First-principles data

Ga$_6$P$_2$As$_3$Sb (Cm) | PBE0@PBE | calculated smallest valence-to-conduction band gap at the same k-point: 1.519 eV
Pt$_3$Ni$_4$ (C2/m), alternating spin-up and spin-down (010) planes | GGA-PBE | net spin moment: 0.00 Bohr magnetons per atom
ordered Mg$_{0.5}$Zn$_{0.5}$Se (P3m1), uniaxial [0001] strain of +1.5% | PBEsol+D3 | mean atomic volume: 24.4 A^3/atom
Sn$_2$SbAuTe$_5$ (P3m1) | rev-vdW-DF2 | density of states within about 0.2 eV of the Fermi energy: 0.611 states/eV per atom
CuGaSiO4 (Cc) | r2SCAN meta-GGA | E$_f$: -1.95 eV/atom
KLiMoCl$_6$ (F-43m) | GGA-PBEsol (remark: doubtful) | largest local spin magnetic moment μ$_{spin}$: 1.610 μB
Ta$_3$WC$_4$ (C2/c) | PW91 | density of states within about 0.4 eV of the Fermi energy: 0.318 states/eV per atom
Fe2PO5 (Imma) | GGA-PBEsol | E$_f$: -1.73 eV/atom
ferroelectric LN (R3c), initial space group Cc | SevenNet-0 (machine-learned potential) | ΔE (vs. C2/m phase): -57.11 meV/atom
Ti$_3$Ge (Pm-3n) | rev-vdW-DF2 | density of states within about 0.2 eV of the Fermi energy: 1.566 states/eV per atom
zirconium silicon telluride (P4/nmm), -0.5% equibiaxial strain in (100) | PBE+D3(BJ) | minimum optical phonon frequency ω$_{min}$ at the Γ point (imaginary modes negative): 92.41 cm^-1
AlGaSbAs (Cm) | PET-OMat-S (machine-learned potential) | incompressibility: 53 GPa
K$_3$Cl$_2$Br (P-3m1) | GGA-PBEsol | minimum optical phonon frequency ω$_{min}$ at the Γ point (imaginary modes negative): 90.83 cm^-1
zinc sulphate (F-43m), at a pressure of 3 GPa | GGA-PBE | electron effective mass: 0.52 m_e
CsAgO (I4/mmm), +2% biaxial strain in the (001) plane | GGA-PBE (remark: without LO-TO splitting) | highest-frequency Γ mode without LO–TO splitting: 455 cm^-1
Sn$_3$Ge$_4$C (P3m1), -2.25% equibiaxial strain in (10-10) | SevenNet-0 (machine-learned potential) | energy relative to the unstrained structure: 4.598 meV/atom | average in-plane normal stress (+ tensile, − compressive): -1.491 GPa